Simulation summary

K on Zr's site in HfZrO4 (Cmmm) was studied in DFT-HSE06, where its closest potassium–oxygen distance, charge state +1 equals 2.36 Å, its distance of the K atom from the lattice site, charge +1 equals 0.41 Å, its closest potassium–oxygen distance, charge state 0 equals 2.31 Å, its distance of the K atom from the lattice site, charge 0 equals 0.46 Å, its closest potassium–oxygen distance, charge state -3 equals 2.33 Å and its distance of the K atom from the lattice site, charge -3 equals 0.01 Å.
K on Si's site in ZrSiO4 (I41/amd) was studied in DFT-HSE06, where its closest potassium–oxygen distance, charge state +2 equals 2.30 Å, its distance of the K atom from the lattice site, charge +2 equals 1.41 Å, its closest potassium–oxygen distance, charge state +1 equals 2.28 Å, its distance of the K atom from the lattice site, charge +1 equals 1.27 Å, its closest potassium–oxygen distance, charge state 0 equals 2.30 Å and its distance of the K atom from the lattice site, charge 0 equals 1.11 Å.
Within DFT-r2SCAN, a potassium atom occupying a tin lattice site (KSn) in inverse spinel SnZn2O4 (P4_122, #91) (remark: this charge state isn't settled) is found to have a closest potassium–oxygen distance, charge state +2 of 2.49 Å, a distance of the K atom from the lattice site, charge +2 of 1.79 Å, a closest potassium–oxygen distance, charge state +1 of 2.46 Å, a distance of the K atom from the lattice site, charge +1 of 1.73 Å, a closest potassium–oxygen distance, charge state 0 of 2.47 Å and a distance of the K atom from the lattice site, charge 0 of 1.66 Å.